According to optB88-vdW//rev-vdW-DF2, Hacac adsorbed on Al/Ir-terminated IrAl(110) (Hacac: acetylacetone (enol)) (remark: the same calculation in rev-vdW-DF2 missed its lab check) has an E$_{ads}$ (negative if bound) of -1.54 eV and a formation energy referenced to gas-phase CH$_{4}$, H$_{2}$O and H$_{2}$ of 3.69 eV.
According to RPBE-D3//r2SCAN+rVV10, In(acac)3 adsorbed on bare β-Ga2O3(010) (coverage 0.49 per nm², intact) (remark: not checked against measurements; partly dissociated, with a bond stretched by over 18%; the surface is metastable, as it has a lower form) has an adsorption energy E$_{ads}$ (negative = exothermic) of -3.84 eV.
At the rev-vdW-DF2//r2SCAN+rVV10 level, SiH$_{3}$(NiPr$_{2}$) on clean monoclinic HfO$_{2}$($\bar{1}$11) (0.76 intact molecules per nm²) (remark: not checked against measurements; at best metastable, as a reacted form is lower in r2SCAN+rVV10) shows an adsorption energy E$_{ads}$ (negative = exothermic) of -0.97 eV.
According to ωB97M-V//r2SCAN+rVV10, clean p(2×2) Si(100) with tilted (buckled) surface dimers and adsorbed B$_{2}$H$_{6}$ (0.85 intact molecules per nm²) (remark: the same calculation in r2SCAN+rVV10 missed its lab check; at best metastable, as a reacted form is lower in r2SCAN+rVV10) has an adsorption energy E$_{ads}$ (negative = exothermic) of -0.48 eV.
According to r2SCAN+rVV10, HNO3 adsorbed on α-cristobalite SiO2(101) with 4.9 single silanols per nm² (coverage 0.61 per nm², intact) (remark: this method missed its lab check) has an adsorption energy E$_{ads}$ (negative = exothermic) of -0.75 eV.
At the rev-vdW-DF2 level, ZnEt2 adsorbed on Ru(0001), with a full layer of H in fcc hollows (0.63 intact molecules per nm²) (remark: not checked against measurements) shows an adsorption energy E$_{ads}$ (negative = exothermic) of -0.51 eV.
At the rev-vdW-DF2 level, TMG on clean Ta(110) (0.81 intact molecules per nm²) (remark: the same calculation in r2SCAN+rVV10 missed its lab check; at best metastable, as a reacted form is lower in r2SCAN+rVV10) shows an adsorption energy E$_{ads}$ (negative = exothermic) of -1.71 eV.
At the HSE06-D3//r2SCAN+rVV10 level, BuSH adsorbed on amorphous Si3N4 with 4.3 NH2 and 4.3 NH per nm² (0.86 intact molecules per nm²) (remark: not checked against measurements; one small patch, and a learned potential made the glass; the surface is metastable, as it has a lower form) shows an adsorption energy E$_{ads}$ (negative = exothermic) of -0.88 eV.
According to RPA@PBEsol//r2SCAN+rVV10, adsorbed NH$_{3}$ on rutile SnO$_{2}$(110) after fluorination to 4.7 terminal plus 4.7 bridging F per nm² (0.78 intact molecules per nm²) (remark: not checked against measurements; depends on the slab's thickness) has an adsorption energy E$_{ads}$ (negative = exothermic) of -1.10 eV.
According to rev-vdW-DF2, WCl$_{5}$ adsorbed on the bare (111) facet of Cu (1.14 intact molecules per nm²) (remark: the same calculation in r2SCAN+rVV10 missed its lab check) has an adsorption energy E$_{ads}$ (negative = exothermic) of -2.02 eV.
At the HSE06-D3//r2SCAN+rVV10 level, GaMe3 adsorbed on hydroxylated wurtzite ZnO(0001), with 5.6 bridging OH per nm² (coverage 0.92 per nm², intact) (remark: not checked against measurements; the slab has an unscreened polarization field; at best metastable, as a reacted form is lower in r2SCAN+rVV10; a bond of the surface opens) shows an adsorption energy E$_{ads}$ (negative = exothermic) of -1.79 eV.
At the rev-vdW-DF2//r2SCAN+rVV10 level, benzene adsorbed on hydroxylated α-Al2O3(0001), with 15.3 bridging OH per nm² (0.73 intact molecules per nm²) (remark: not checked against measurements) shows an adsorption energy E$_{ads}$ (negative = exothermic) of -0.42 eV.
According to RPA@PBEsol//r2SCAN+rVV10, a single O atom on hydroxylated monoclinic-phase ZrO$_{2}$($\bar{1}$11) with a bridging OH density of 4.5 nm⁻² (θ = 0.75 nm⁻²) (remark: not checked against measurements; a bond of the surface opens) has an adsorption energy E$_{ads}$ (negative = exothermic) of -2.27 eV.
According to r2SCAN+rVV10//rev-vdW-DF2, Al(EtCp)Cl2 adsorbed on Al-terminated RuAl(100) (remark: the same calculation in rev-vdW-DF2 missed its lab check) has an E$_{ads}$ (negative if bound) of -2.31 eV and a formation energy relative to Al(s), CH$_{4}$(g), HCl(g) and H$_{2}$(g) of 3.14 eV.
According to rev-vdW-DF2, the CH$_{2}$CO adsorbate on Ni(111) (remark: this method missed its lab check) has an E$_{ads}$ (negative if bound) of -1.40 eV and a formation energy referenced to gas-phase CH$_{4}$, H$_{2}$O and H$_{2}$ of 2.46 eV.
At the RPBE//rev-vdW-DF2 level, surface-bound SiH$_{2}$I$_{2}$ on silicon-terminated tetragonal MoSi$_{2}$(112) (remark: the same calculation in rev-vdW-DF2 missed its lab check) shows an E$_{ads}$ (negative if bound) of 0.17 eV and a formation energy referenced to gas-phase HI, SiH$_{4}$ and H$_{2}$ of -1.06 eV.
At the RPBE//rev-vdW-DF2 level, Rh(acac)3 adsorbed on Rh(111) precovered with 3.8 CO per nm² (1.57 nm² cell, acac: acetylacetonate) (remark: the same calculation in rev-vdW-DF2 missed its lab check on clean surfaces) shows an E$_{ads}$ (negative if bound) of 1.65 eV and a change in adsorption energy relative to the clean surface (positive = weaker binding) of 0.10 eV.
At the r2SCAN+rVV10//rev-vdW-DF2 level, the SiCl$_{2}$ adsorbate on the silicon-terminated (111) face of C54-structured TiSi$_{2}$ already covered by 17.6 additional silicon atoms per square nanometer (1.36 nm² of surface per periodic cell) (remark: the same calculation in rev-vdW-DF2 missed its lab check on clean surfaces; the surface itself rearranges; the layer rearranges into a lower form than its reference; the layer has a lower arrangement that the search missed; the search may have missed a lower arrangement of the layer) shows an E$_{ads}$ (negative if bound) of -3.12 eV and a change in adsorption energy relative to the clean surface (positive = weaker binding) of -0.91 eV.
According to r2SCAN+rVV10, BuSH adsorbed on diamond(100)-(2×1), with one H on each dimer atom (coverage 0.99 per nm², intact) (remark: not checked against measurements) has an adsorption energy E$_{ads}$ (negative = exothermic) of -0.47 eV.
At the vdW-DF2 level, BuOH adsorbed on bare β-Mo2N(001) (coverage 0.69 per nm², intact) (remark: the same calculation in r2SCAN+rVV10 missed its lab check; the surface is metastable, as it has a lower form) shows an adsorption energy E$_{ads}$ (negative = exothermic) of -1.02 eV.
According to RPBE, HCHO adsorbed at the bare (110) facet of NiAl (1.08 intact molecules per nm²) (remark: the same calculation in r2SCAN+rVV10 missed its lab check) has an adsorption energy E$_{ads}$ (negative = exothermic) of -0.51 eV.
At the RPBE-D3//r2SCAN+rVV10 level, iPrOH adsorbed on 4H-SiC(0001), with one H on each top Si atom (1.02 intact molecules per nm²) (remark: not checked against measurements) shows an adsorption energy E$_{ads}$ (negative = exothermic) of -0.26 eV.
According to r2SCAN+rVV10, atomic N adsorbed on bare rutile TiO$_{2}$(110) (θ = 0.87 nm⁻²) (remark: not checked against measurements; depends on the slab's thickness; at best metastable, as a reacted form is lower in r2SCAN+rVV10) has an adsorption energy E$_{ads}$ (negative = exothermic) of -1.20 eV and an adsorption energy relative to ½ N$_{2}$ of 3.60 eV.
At the vdW-DF2 level, atomic N adsorbed on Mo(110), with half a layer of O in threefold hollows (2×1) (coverage 0.89 per nm²) (remark: not checked against measurements) shows an adsorption energy E$_{ads}$ (negative = exothermic) of -5.80 eV and an adsorption energy relative to ½ N$_{2}$ of -0.69 eV.
At the HSE06-D3//r2SCAN+rVV10 level, WF$_{6}$ on bare C-type (bixbyite) In$_{2}$O$_{3}$(111) (0.56 intact molecules per nm²) (remark: not checked against measurements; at best metastable, as a reacted form is lower in r2SCAN+rVV10) shows an adsorption energy E$_{ads}$ (negative = exothermic) of -2.01 eV.
According to ωB97M-V//r2SCAN+rVV10, clean p(2×2) Ge(100) with tilted (buckled) surface dimers and adsorbed COS (0.78 intact molecules per nm²) (remark: the same calculation in r2SCAN+rVV10 missed its lab check) has an adsorption energy E$_{ads}$ (negative = exothermic) of -1.09 eV.
At the RPBE-D3//r2SCAN+rVV10 level, InMe3 adsorbed on hydroxylated hexagonal La2O3(0001), with 10.0 OH per nm² (0.83 intact molecules per nm²) (remark: not checked against measurements; one of several forms of this termination; the surface is metastable, as it has a lower form; a bond of the surface opens) shows an adsorption energy E$_{ads}$ (negative = exothermic) of -1.41 eV.
At the rev-vdW-DF2 level, HMe-amd adsorbed on Ni/Si-terminated NiSi(111) (HMe-amd: N,N'-dimethylacetamidine) (remark: this method missed its lab check) shows an E$_{ads}$ (negative if bound) of -2.46 eV and a formation energy referenced to gas-phase CH$_{4}$, NH$_{3}$ and H$_{2}$ of 2.09 eV.
At the r2SCAN+rVV10//rev-vdW-DF2 level, the AlCl adsorbate on W(110) (remark: the same calculation in rev-vdW-DF2 missed its lab check) shows an E$_{ads}$ (negative if bound) of -3.39 eV and a formation energy (reference species: Al(s), HCl(g), H$_{2}$(g)) of -2.62 eV.
At the ωB97M-V//r2SCAN+rVV10 level, BuPO3H2 adsorbed on bare monoclinic WO3(001) (0.92 intact molecules per nm²) (remark: not checked against measurements) shows an adsorption energy E$_{ads}$ (negative = exothermic) of -2.46 eV.
According to RPBE//rev-vdW-DF2, SiBr$_{3}$CH$_{3}$ adsorbed on the (10$\bar{1}$2) facet of TaSi$_{2}$ with Si as the terminating layer (remark: the same calculation in rev-vdW-DF2 missed its lab check) has an E$_{ads}$ (negative if bound) of 0.27 eV and a formation energy relative to CH$_{4}$(g), SiH$_{4}$(g), HBr(g) and H$_{2}$(g) of -1.59 eV.
According to ωB97M-V//r2SCAN+rVV10, pyridine adsorbed on Si0.5Ge0.5(100)-(2×1), with one H on each dimer atom (0.82 intact molecules per nm²) (remark: not checked against measurements; one random arrangement of the alloy) has an adsorption energy E$_{ads}$ (negative = exothermic) of -0.38 eV.